Ag2In (Cmcm), (001) biaxial strain, ε∥ = +1.5%, ε⊥ = 0 by SevenNet-0 (machine-learned potential) (remark: without LO-TO splitting) -> top zone-centre optical mode 123 cm-1